| compound | case | theory | remark | result |
|---|---|---|---|---|
| ligand-exchange pathway from TaBr5 + AlH3 to TaHBr4 + AlH2Br in the gas phase | - | CCSD(T)//ωB97X-D3(BJ) | not checked against measurements; its basis overbinds saddles with such heavy atoms, so the barrier is probably too low | relative enthalpy ΔH of the singlet TS in step 2 of 2 at 298 K (separated reactants as zero) -101.6 kJ mol⁻¹ |
| WCl5 + N2H4 → W(NH2NH)Cl4 + HCl (gas-phase protonolysis) | - | CCSD(T)//ωB97X-D3(BJ) | the same calculation in ωB97M-V missed its lab check on activation energies; a lower saddle may exist; a far lower saddle may exist; strong spin-orbit coupling is left out; its basis overbinds saddles with such heavy atoms, so the barrier is probably too low | transition-state enthalpy at 298 K (relative to the separated reactants, doublet path, step 1 of 2) -38.5 kJ/mol |
| ligand-exchange pathway from Ga(CH3)3 + TiCl4 to Ga(CH3)2Cl + Ti(CH3)Cl3 in the gas phase | - | ωB97M-V//ωB97X-D3(BJ) | not checked against measurements; a lower saddle may exist | relative enthalpy ΔH of the singlet TS in step 1 of 2 at 298 K (separated reactants as zero) 6.7 kJ mol⁻¹ |
| gas-phase protolysis Mo(CH2CHCH2)Cp(CO)2 + HCl → MoCpCl(CO)2 + CH3CHCH2 | - | PW6B95-D3(BJ)//ωB97X-D3(BJ) | the same calculation in ωB97M-V missed its lab check on activation energies | relative enthalpy ΔH of the singlet TS in step 1 of 2 at 298 K (separated reactants as zero) 76.2 kJ mol⁻¹ |
| gas-phase reaction HCl + Si(NH2)4 → NH3 + SiCl(NH2)3 | second reactant: a molecular model of an amino group; surface modeled: silicon nitride | CCSD(T)//ωB97X-D3(BJ) | not checked against measurements | relative enthalpy ΔH of the singlet TS in step 2 of 2 at 298 K (separated reactants as zero) -8.9 kJ mol⁻¹ |
| the gas-phase ligand exchange TiBr4 + BCl3 → TiBr3Cl + BBrCl2 | - | r2SCAN-D4//ωB97X-D3(BJ) | not checked against measurements | relative enthalpy ΔH of the singlet TS in step 2 of 2 at 298 K (separated reactants as zero) 48.5 kJ mol⁻¹ |
| addition channel of the gas-phase MoOF4 + BCl3 reaction leading to Mo(BCl2O)ClF4 | - | CCSD(T)//ωB97X-D3(BJ) | not checked against measurements; its basis overbinds saddles with such heavy atoms, so the barrier is probably too low | relative enthalpy ΔH of the singlet TS in step 1 of 2 at 298 K (separated reactants as zero) 67.0 kJ mol⁻¹ |
| gas-phase silyl group transfer between Pt(CH3)2(CO)2 and SiH4 producing Pt(SiH3)(CH3)(CO)2 and CH4 | - | r2SCAN-D4//ωB97X-D3(BJ) | not checked against measurements | relative enthalpy ΔH of the singlet TS in step 1 of 2 at 298 K (separated reactants as zero) 79.9 kJ mol⁻¹ |
| addition channel of the gas-phase MoO2Cl2 + BCl3 reaction leading to MoO(BCl2O)Cl3 | - | r2SCAN-D4//ωB97X-D3(BJ) | not checked against measurements; part of the path wasn't followed, so the barrier may be higher | ΔH‡ (298 K, singlet, vs. separated reactants) -5.8 kJ mol⁻¹ |
| formation of Rh(NH2)2Cl(CO) from RhCl(CO) and N2H4 by gas-phase oxidative addition | - | ωB97M-V//ωB97X-D3(BJ) | this method missed its lab check on activation energies; part of the path wasn't followed, so the barrier may be higher; a far lower saddle may exist | transition-state enthalpy at 298 K (relative to the separated reactants, triplet path) 69.8 kJ/mol |